DFT results

## rhombohedral ZnIn2S4
r2SCAN results
magnetic moment: 0.0 μB per atom

## Au7 Rb4 Tl2 (space group R-3m)
r2SCAN results
magnetic moment: 0.0 μB per atom

## Ca3 Co1 Ga1 O6 (space group R-3c)
r2SCAN results
magnetic moment: 0.0 μB per atom

## F6 O6 Sb4 Zn3 (space group I-43m)
r2SCAN results
magnetic moment: 0.0 μB per atom

## Ti2AuC MAX phase
r2SCAN results
magnetic moment: 0.0 μB per atom

## Ba2Cd2I (space group P63/mmc)
r2SCAN+rVV10 results
magnetic moment: 0.0 μB per atom

## ScAlB4 (space group Pbam)
r2SCAN results
magnetic moment: 0.0 μB per atom

## As1 Be1 Nb1 (space group P4/nmm)
r2SCAN results
magnetic moment: 0.0 μB per atom

## Sr4As2BrCl (space group P2/m)
r2SCAN+rVV10 results
magnetic moment: 0.0 μB per atom

## NbNiGa (space group Cmcm)
r2SCAN results
magnetic moment: 0.3 μB per atom

## Ir1 La1 S6 (space group R-3)
r2SCAN results
magnetic moment: 0.0 μB per atom

## Tl3SeCl (space group Pnma)
r2SCAN+rVV10 results
magnetic moment: 0.0 μB per atom

## K1 Mo1 O6 V1 (space group Cm)
r2SCAN+rVV10 results
magnetic moment: 0.0 μB per atom

## Cl3 Li6 P1 (space group C2/m)
r2SCAN results
magnetic moment: 0.0 μB per atom

## NaCu4As2 (space group R-3m)
r2SCAN+rVV10 results
magnetic moment: 0.0 μB per atom

## Bi1 Dy1 O3 (space group R3c)
r2SCAN results
remark: 4f moments left out
magnetic moment: 0.0 μB per atom

## half-Heusler ZrRuSb
r2SCAN results
magnetic moment: 0.0 μB per atom

## C1 Rh3 Th1 (space group Pm-3m)
r2SCAN results
magnetic moment: 0.0 μB per atom

## Lu1 Pt1 Si1 (space group Pnma)
r2SCAN results
magnetic moment: 0.0 μB per atom

## tetragonal PbTiO3
r2SCAN+rVV10 results
magnetic moment: 0.0 μB per atom

## Ga1 O4 Sc1 Zn1 (space group R3m)
HSE06 results
magnetic moment: 0.0 μB per atom

## Br3 Nd1 (space group R-3)
r2SCAN+rVV10 results
remark: 4f moments left out
magnetic moment: 0.0 μB per atom

## Mg1 P1 Rh2 (space group Fm-3m)
r2SCAN results
magnetic moment: 0.3 μB per atom

## Cr3 In1 S6 (space group C2/m)
r2SCAN+rVV10 results
magnetic moment: 0.0 μB per atom